{"compound": "AlMe2Cl adsorbed on Ge(100)-(2×1), with one H on each dimer atom", "system": "coverage 0.78 per nm², intact", "method": "rev-vdW-DF2//r2SCAN+rVV10", "remark": "not checked against measurements", "adsorption energy (against half a free [AlMe2Cl]2 molecule) [eV]": 0.04}
{"compound": "single helium atom on a suspended single-layer 1H-WS2 membrane with one sulfur atom missing from its upper side", "method": "HSE06-D3(BJ) on r2SCAN+rVV10 geometries", "remark": "r2SCAN+rVV10 missed its lab check on the few such cases measured", "adsorption energy (in its physisorption well on the upper side, negative if bound) [eV]": -0.028}
{"compound": "AlCl3 adsorbed on zinc-blende ZnS(110), with one H2S for each top Zn, a third of them split into SH and H", "system": "molecularly adsorbed at 0.82 per nm²", "method": "ωB97M-V//r2SCAN+rVV10", "remark": "not checked against measurements", "adsorption energy (against half a free Al2Cl6 molecule) [eV]": -1.00}
{"compound": "clean GaP(001)-2×4 with mixed dimers", "system": "reaction InCl(g) → InCl* (adsorption of a growth species), slab area 2.36 nm² per cell", "method": "HSE06-D3(BJ)//r2SCAN+rVV10", "remark": "not checked against measurements", "adsorption energy (negative if bound) [eV]": -1.52}
{"compound": "F* on Al/Ni-terminated NiAl(110)", "system": "1.4 × 10¹⁴ F atoms/cm², lowest-energy position", "method": "RPBE on rescaled rev-vdW-DF2 geometries", "remark": "the same calculation in rev-vdW-DF2 missed its lab check on pure metals; has an imaginary mode, so a lower structure may lie near", "adsorption energy (F taken from gaseous HF minus ½ H2, negative if exothermic) [eV]": -0.85}
{"compound": "clean AlN (10-10) facet", "system": "reaction AlCH3(g) → AlCH3* (adsorption of a growth species), periodic surface cell, 1.23 nm²", "method": "RPBE//r2SCAN+rVV10", "remark": "not checked against measurements", "adsorption energy (negative if bound) [eV]": -2.36}
{"compound": "AlCl3/(2×2)-O/Ir(111) with a quarter monolayer of fcc-site O", "system": "molecularly adsorbed at 0.98 per nm²", "method": "vdW-DF2", "remark": "not checked against measurements", "adsorption energy (against half a free Al2Cl6 molecule) [eV]": -1.16}
{"compound": "one HCl molecule on free-standing graphene with a ten-atom hole (two fused rings) whose 8 rim atoms each carry one H", "method": "rev-vdW-DF2 on r2SCAN+rVV10 geometries", "remark": "r2SCAN+rVV10 missed its lab check on the few such cases measured", "adsorption energy (in its physisorption well, negative if bound) [eV]": -0.255}
{"compound": "AlMe2Cl adsorbed on β-Si3N4(0001) with 6.0 F and 6.0 NH per nm²", "system": "molecularly adsorbed at 0.67 per nm²", "method": "ωB97M-V//r2SCAN+rVV10", "remark": "not checked against measurements", "adsorption energy (against half a free [AlMe2Cl]2 molecule) [eV]": -0.23}
{"compound": "H-capped InP(001)-2×2", "system": "reaction As2(g) → As2* (adsorption of a growth species), one hydrogen atom per dimer, 1.39 nm² surface cell", "method": "RPBE//r2SCAN+rVV10", "remark": "not checked against measurements", "adsorption energy (negative if bound) [eV]": -0.20}
{"compound": "AlCl3 adsorbed on GaN(10-10), with one F on each top Ga and one H on each top N", "system": "coverage 1.01 per nm², intact", "method": "RPBE-D3//r2SCAN+rVV10", "remark": "not checked against measurements; at best metastable, as a reacted form is lower in r2SCAN+rVV10", "adsorption energy (against half a free Al2Cl6 molecule) [eV]": -0.77}
{"compound": "AlMe2Cl adsorbed on bare monoclinic HfO2(001)", "system": "molecularly adsorbed at 0.95 per nm²", "method": "r2SCAN+rVV10", "remark": "not checked against measurements; the surface is metastable, as it has a lower form; a bond of the surface opens", "adsorption energy (against half a free [AlMe2Cl]2 molecule) [eV]": -2.67}
{"compound": "AlMe3 adsorbed on Si(100)-(2×1), with one NH2 and one H on each dimer, and every NH2 on the same side of the row", "system": "molecularly adsorbed at 0.85 per nm²", "method": "HSE06-D3//r2SCAN+rVV10", "remark": "not checked against measurements", "adsorption energy (against half a free Al2Me6 molecule) [eV]": -0.89}
{"compound": "AlMe2Cl adsorbed on amorphous SiO2 with 4.1 F per nm²", "system": "coverage 0.69 per nm², intact", "method": "ωB97M-V//r2SCAN+rVV10", "remark": "not checked against measurements; one small patch, and a learned potential made the glass; the surface is metastable, as it has a lower form; at best metastable, as a reacted form is lower in r2SCAN+rVV10", "adsorption energy (against half a free [AlMe2Cl]2 molecule) [eV]": -0.04}
{"compound": "one H2 molecule on free-standing monolayer 1H-MoS2 with two S vacancies, one in each face and as close as they can be", "method": "RPBE-D3(0) on r2SCAN+rVV10 geometries", "remark": "r2SCAN+rVV10 missed its lab check on the few such cases measured; the molecule can also react with the sheet", "adsorption energy (in its physisorption well, negative if bound) [eV]": -0.084}
{"compound": "dimethylaluminum chloride on clean GaAs(110)", "system": "molecularly adsorbed at 0.74 per nm²", "method": "RPBE-D3//r2SCAN+rVV10", "remark": "the same calculation in r2SCAN+rVV10 missed its lab check", "adsorption energy (against half a free [AlMe2Cl]2 molecule) [eV]": -0.74}
{"compound": "AlMe2Cl adsorbed on fluorinated bixbyite In2O3(111), with 10.1 F per nm²", "system": "molecularly adsorbed at 0.56 per nm²", "method": "r2SCAN+rVV10", "remark": "not checked against measurements; one of several forms of this termination; a bond of the surface opens", "adsorption energy (against half a free [AlMe2Cl]2 molecule) [eV]": -1.79}
{"compound": "AlMe2Cl adsorbed on fluorinated bixbyite Y2O3(111), with 3.1 bridging F per nm²", "system": "molecularly adsorbed at 0.52 per nm²", "method": "RPBE-D3//r2SCAN+rVV10", "remark": "not checked against measurements", "adsorption energy (against half a free [AlMe2Cl]2 molecule) [eV]": -1.93}
{"compound": "clean AlAs (110) facet", "system": "reaction As2(g) → As2* (adsorption of a growth species), periodic surface cell, 1.36 nm²", "method": "HSE06-D3(BJ)//r2SCAN+rVV10", "remark": "not checked against measurements", "adsorption energy (negative if bound) [eV]": -1.83}
{"compound": "one H2 molecule on free-standing monolayer h-BN with a ten-atom hole (two fused rings) whose 8 rim atoms each carry one H", "system": "the relaxed defect's two sides differ, and one is called the upper", "method": "RPBE-D3(0) on r2SCAN+rVV10 geometries", "remark": "r2SCAN+rVV10 missed its lab check on the few such cases measured", "adsorption energy (in its physisorption well on the upper side, negative if bound) [eV]": -0.104}
{"compound": "AlMe3 adsorbed on fluorinated α-Al2O3(0001), with 15.3 bridging F per nm²", "system": "molecularly adsorbed at 0.73 per nm²", "method": "HSE06-D3//r2SCAN+rVV10", "remark": "not checked against measurements", "adsorption energy (against half a free Al2Me6 molecule) [eV]": 0.04}
{"compound": "one Ar atom on free-standing graphene with a divacancy whose 4 rim atoms are replaced by N", "method": "HSE06-D3(BJ) on r2SCAN+rVV10 geometries", "remark": "r2SCAN+rVV10 missed its lab check on the few such cases measured", "adsorption energy (in its physisorption well, negative if bound) [eV]": -0.117}
{"compound": "AlMe2Cl adsorbed on fluorinated wurtzite ZnO(0001), with 5.6 bridging F per nm²", "system": "molecularly adsorbed at 0.92 per nm²", "method": "ωB97M-V//r2SCAN+rVV10", "remark": "not checked against measurements; the slab has an unscreened polarization field; at best metastable, as a reacted form is lower in r2SCAN+rVV10; a bond of the surface opens", "adsorption energy (against half a free [AlMe2Cl]2 molecule) [eV]": -1.80}
{"compound": "AlMe2Cl adsorbed on hydroxylated monoclinic ZrO2(-111), with 4.5 bridging OH per nm²", "system": "coverage 0.75 per nm², intact", "method": "RPBE-D3//r2SCAN+rVV10", "remark": "not checked against measurements; partly dissociated, with a bond stretched by over 18%; a bond of the surface opens", "adsorption energy (against half a free [AlMe2Cl]2 molecule) [eV]": -1.69}
{"compound": "AlMe2Cl adsorbed on bare α-MoO3(010)", "system": "molecularly adsorbed at 0.77 per nm²", "method": "rev-vdW-DF2//r2SCAN+rVV10", "remark": "not checked against measurements; the gap nearly closes, so it's sensitive to the cell and method; at best metastable, as a reacted form is lower in r2SCAN+rVV10", "adsorption energy (against half a free [AlMe2Cl]2 molecule) [eV]": -0.14}
{"compound": "AlMe2Cl adsorbed on bare rutile TiO2(110)", "system": "molecularly adsorbed at 0.87 per nm²", "method": "ωB97M-V//r2SCAN+rVV10", "remark": "not checked against measurements; depends on the slab's thickness", "adsorption energy (against half a free [AlMe2Cl]2 molecule) [eV]": -1.43}
{"compound": "Cl* on Al-terminated RuAl(100)", "system": "1.4 × 10¹⁴ Cl atoms/cm², lowest-energy position", "method": "rev-vdW-DF2", "remark": "this method missed its lab check on pure metals", "adsorption energy (Cl taken from gaseous HCl minus ½ H2, negative if exothermic) [eV]": -1.99}
{"compound": "one Xe atom on pristine 2D SiO2 (freestanding hexagonal bilayer)", "method": "RPBE-D3(0) on r2SCAN+rVV10 geometries", "remark": "r2SCAN+rVV10 missed its lab check on the few such cases measured", "adsorption energy (in its physisorption well, negative if bound) [eV]": -0.163, "energy relative to the free gas (in its well within the opening) [eV]": 1.25}
{"compound": "Cl* on Al/Sc-terminated Al3Sc(111)", "system": "1.1 × 10¹⁴ Cl atoms/cm², lowest-energy position", "method": "rev-vdW-DF2", "remark": "this method missed its lab check on pure metals", "adsorption energy (Cl taken from gaseous HCl minus ½ H2, negative if exothermic) [eV]": -1.69}
{"compound": "AlMe2Cl adsorbed on Ru(0001), with a full layer of H in fcc hollows", "system": "molecularly adsorbed at 0.99 per nm²", "method": "r2SCAN+rVV10 in VASP", "remark": "not checked against measurements", "adsorption energy (against half a free [AlMe2Cl]2 molecule) [eV]": 0.11}
{"compound": "atomic N on the Al/Ir-terminated IrAl(110) surface", "system": "2.0 N atoms/nm², most stable site", "method": "RPBE on rescaled rev-vdW-DF2 geometries", "remark": "the same calculation in rev-vdW-DF2 missed its lab check on pure metals", "adsorption energy (N taken from gaseous NH3 minus 3/2 H2, negative if exothermic) [eV]": 1.52}
{"compound": "AlMe2Cl adsorbed on a free monolayer of WSe2", "system": "molecularly adsorbed at 0.66 per nm²", "method": "ωB97M-V//r2SCAN+rVV10", "remark": "not checked against measurements", "adsorption energy (against half a free [AlMe2Cl]2 molecule) [eV]": 0.04}